Calculated properties

PBEsol on HSE06 geometries run on c-indium sesquioxide, Mg_In-V_O pair, charge +2, spin 1/2, on the In site with 6 O at a mean 2.19 Å, about C1 symmetry, nucleus: In with 6 O at 2.12 to 2.36 Å, 4.62 Å from the atom with the most spin finished: ¹¹⁵In nuclear quadrupole coupling constant = -121 MHz, net unpaired spin inside the atomic Voronoi polyhedron = 0.003 electrons
ωB97X-D3(BJ) run on the gas-phase oxidative addition Rh(C2H4)(acac) + CH3CH2I → Rh(C2H4)(C2H5)(acac)I, acac: acetylacetonate finished: molar activation entropy from infinitely separated reactants along the singlet reaction path at 1 bar and 298 K = -189.7 J/(mol K), ΔZPE‡ (singlet, relative to separated reactants) = 1.6 kJ mol⁻¹
ωB97M-V//ωB97X-D3(BJ) run on gaseous GeCl3(OiPr), name: trichloro(isopropoxy)germane finished: O 2p contribution to the orbital from which the electron is removed in vertical ionisation = 62 %, C 2p contribution to the orbital from which the electron is removed in vertical ionisation = 24 %, Cl 3p contribution to the orbital from which the electron is removed in vertical ionisation = 8 %, r.m.s. radius of the orbital that loses an electron on vertical ionisation = 1.7 Å
LAK on r2SCAN geometries run on InGaZnO4 (amorphous, low density, 4.75 g/cm³), O atom (bonded to 2 In and 1 Zn; 3.00 Å from the defect) at interstitial H (charge -1; as H on metal; nearest metals Zn at 1.7 Å, In at 1.8 Å, Zn at 2.9 Å, In at 3.2 Å and Ga at 3.3 Å) (remark: such values missed their lab check; a learned potential made the glass; usually not the lowest form at this charge) finished: ¹⁷O quadrupolar coupling constant C_Q = -3.53 MHz
r2SCAN+rVV10 run on B1-phase GaN with Mg occupying 12.5% and Si occupying 12.5% of cation sites, stress-free, one quasi-random Ga36Mg6Si6N48 cell finished: effective coordination of Ga atoms = 5.8, average first-shell bond length of Ga = 2.094 Å, effective coordination of Si atoms = 5.8, average first-shell bond length of Si = 1.938 Å, effective coordination of Mg atoms = 5.9, average first-shell bond length of Mg = 2.164 Å
HSE06 ΔSCF on r2SCAN+rVV10 geometries run on SiO2(101) (α-cristobalite, single SiOH: 4.9 nm⁻²), surface O atom (bonded to H and Si, and to Ta of the adsorbate; level with the adsorbate-free surface's top heavy atom) beside the adsorbed product of the step O-TaCl4* + H2O → O-TaCl3(OH)* + HCl (earlier: TaCl5 binds at O-H and loses Cl as HCl), coverage 0.61 per nm² (remark: its lab check passed, but had no case like this; the product may have lower forms) finished: O 1s BE (vs. E_vac of the adsorbate-free surface, one-point calibration to experiment) = 539.62 eV, O 1s CLS relative to the substrate component = 1.67 eV
DFT-r2SCAN run on calcium fluoride (CaF2) [Fm-3m], fluorite-type structure, in tension along [110], other stresses relaxed (remark: past the first instability in r2SCAN) finished: ε_trans along [001] at ε_axial = +12.5% = -0.9 %, ε_trans along [001] at ε_axial = +15% = -0.8 %, ε_trans along [001] at ε_axial = +17.5% = -0.8 %, ε_trans along [001] at ε_axial = +20% = -0.7 %, ε_trans along [001] at ε_axial = +22.5% = -0.6 %, ε_trans along [001] at ε_axial = +25% = -0.4 %
transition-state theory on rev-vdW-DF2//r2SCAN+rVV10 run on amorphous Al2O3 with 7.2 OH/nm², MoCl5 adsorbed on a full inhibitor layer of hexafluoroacetylacetone (enol) (bound by Hhfac + OH* → C5HO2F6* + H2O; 2.7 per nm²), less one molecule per cell,, 1.11 nm² cell, gas at 10 Pa (remark: not checked against measurements; one patch of a glass that a learned potential made; the slab has a lower form; with estimated vibrations) finished: log10 θ_eq of the intact molecule at 400 °C, neglecting reactions = -9.9
DFT-r2SCAN run on amorphous In-Ga-Zn-O (In:Ga:Zn = 1:3:2), O atom (bonded to 1 In and 2 Ga; to 1 In, 1 Ga and 1 Zn without the defect; 3.45 Å from the defect) at an O vacancy (charge 0; the missing O was bonded to 3 Ga; nearest metals Ga at 1.4 Å, Ga at 1.6 Å, Ga at 3.3 Å, Zn at 3.3 Å and Zn at 3.3 Å) (remark: such values missed their lab check; a learned potential made the glass) finished: ¹⁷O quadrupolar coupling constant C_Q = 4.29 MHz, asymmetry parameter η of the electric field gradient tensor = 0.47
DFT-r2SCAN run on an O vacancy near the interface of amorphous SiO2 on amorphous InGaZnO4, 3.2 Å into the amorphous SiO2 from interface 1, at a site bonded to 2 Si (remark: one site in one model; shallow levels aren't counted; includes a wider rearrangement of the stack) finished: equilibrium charge state over the entire bandgap of amorphous InGaZnO4 = 2 e
ωB97X-D3(BJ) run on gaseous SF2Cl⁺, singlet, cation of: chlorodifluorosulfur finished: center-to-ligand S-F separation = 1.524 Å, sulfur–chlorine distance = 1.918 Å, ∠Cl–S–F = 102 deg, fluorine–sulfur–fluorine angle = 99 deg
transition-state theory on r2SCAN+rVV10 run on fluorinated monoclinic HfO2(-111), with 18.3 F per nm², ligand transfer F* + AlCl(CH3)2 → CH3* + AlFCl(CH3), which hands CH3 to a top Hf atom (originally bonded to 5 F and 3 O; already with 1 CH3 in place of as many F), 1.31 nm² cell (remark: this method missed its lab check on barriers; a higher saddle may lie on the way; a lower path may exist; a surface atom is also pulled from its site; the barrier may be largely the molecule's release from another site; the products lie above the transition state; the starting surface has a lower form; the surface is metastable, as it has a lower form) finished: log10(rate/s⁻¹) per free site, from the gas at 1 Torr and 350 °C = -1.0, log10 of the rate coefficient in s⁻¹ for crossing the activation barrier from the adsorbed state, 150 °C = -4.8, log10 of the rate coefficient in s⁻¹ for crossing the activation barrier from the adsorbed state, 250 °C = -1.5, log10 of the rate coefficient in s⁻¹ for crossing the activation barrier from the adsorbed state, 350 °C = 0.8
r2SCAN+rVV10 run on perovskite phase of SrTiO3, (001) film clamped to the lattice of SrRuO3, space group Cc (remark: not checked against measurements; its symmetry isn't settled) finished: average bond length d_av of Sr = 2.745 Å, minimum bond length around Sr = 2.630 Å, Sr-site ECoN = 11.6, Δr_max(Sr) from the ideal site = 0.06 Å, average bond length d_av of Ti = 1.949 Å, minimum bond length around Ti = 1.905 Å
r2SCAN on PBEsol geometries run on amorphous phase of Al5W, melt-quenched (remark: a learned potential made the glass) finished: rough fraction of the site-projected N(E_F) on Al sites = 31 %, rough fraction of the site-projected N(E_F) on W sites = 69 %
PBE0-D3(BJ) run on gaseous Al(CH3)2Br finished: Al–Br distance, centre to ligand = 2.272 Å, Al–C distance, centre to ligand = 1.942 Å, IAO partial charge of the central Al atom = 1.07 e, Bader charge of the central Al atom = 2.29 e
r2SCAN+rVV10 run on clean NiSi(010) (Pnma setting, b the shortest axis), etch step CCl4(g) → CCl2 (on 2 Ni) + 2 Cl (each on 1 Si), where the CCl2 is held only through its Cl, with no bond from its C to the surface (CCl4 breaking its C-Cl bond), 1.13 nm² cell (remark: not checked against measurements; a far lower form of the product probably exists; a structure isn't fully relaxed; the surface is metastable, as it has a lower form) finished: E_b,rev = 1.77 eV